r2SCAN run on GdAg2Cd4 [I4/mmm] finished: density ρ = 9.22 g/cm^3, ΔE vs. competing phases = 14 meV/atom, cohesive energy of the solid = 2.19 eV per atom, N(EF) = 0.33 per eV per atom
r2SCAN run on NdPt3Si2 [Imma] finished: density ρ = 12.56 g/cm^3, ΔE vs. competing phases = 159 meV/atom, N(EF) = 0.42 per eV per atom
r2SCAN run on LaPt2Cu3 [P6/mmm, No. 191] finished: density ρ = 11.84 g/cm^3, cohesive energy of the solid = 5.06 eV per atom, N(EF) = 0.256 per eV per atom
PBEsol run on fergusonite LaNbO4 [C2/c] finished: density ρ = 6.03 g/cm^3 [experiment: density 5.906 g/cm³ (monoclinic, powder, X-ray density, XRD unit cell)]
r2SCAN run on Li2ZnSiO4 [Pc, No. 7] finished: density ρ = 3.49 g/cm^3, ΔE vs. competing phases = -39 meV/atom, cohesive energy of the solid = 5.08 eV per atom
r²SCAN+U run on Na3Mn2O5 [P-1] finished: density ρ = 4.13 g/cm^3, ΔE vs. competing phases = 45 meV/atom
r2SCAN run on La2Be3N2 [Cmmm] finished: density ρ = 5.09 g/cm^3, cohesive energy of the solid = 5.00 eV per atom, N(EF) = 0.44 per eV per atom
r2SCAN run on Cs2CuO2 [Ibam, No. 72] finished: density ρ = 5.22 g/cm^3, ΔE vs. competing phases = 164 meV/atom, cohesive energy of the solid = 3.19 eV per atom
r2SCAN run on Sc2CdAl [Fm-3m, No. 225] finished: density ρ = 4.61 g/cm^3, cohesive energy of the solid = 3.57 eV per atom, N(EF) = 0.74 per eV per atom
r2SCAN run on Cu4Mn7O16 [C2/m, No. 12] finished: density ρ = 5.38 g/cm^3, ΔE vs. competing phases = 33 meV/atom, cohesive energy of the solid = 4.75 eV per atom
r2SCAN run on LaNiO2 [P4/mmm] finished: density ρ = 7.26 g/cm^3, ΔE vs. competing phases = 145 meV/atom, cohesive energy of the solid = 6.02 eV per atom, N(EF) = 0.10 per eV per atom
r²SCAN+rVV10 run on Cu2FeI4 [I-42m] finished: density ρ = 5.39 g/cm^3, cohesive energy of the solid = 2.94 eV per atom
r²SCAN+D4 run on LiHfZr3Cl4 [R-3m, No. 166] finished: density ρ = 5.25 g/cm^3, ΔE vs. competing phases = 157 meV/atom, N(EF) = 0.49 per eV per atom
r2SCAN run on KCuSe [P63/mmc] finished: density ρ = 4.18 g/cm^3, cohesive energy of the solid = 3.23 eV per atom
r2SCAN run on ordered Ba0.5Sr0.5GeO3 [Fm-3m, No. 225] finished: density ρ = 6.70 g/cm^3, ΔE vs. competing phases = 136 meV/atom
PBE run on KYS2 [R-3m, No. 166] finished: density ρ = 3.05 g/cm^3, ΔE vs. competing phases = -186 meV/atom, cohesive energy of the solid = 4.71 eV per atom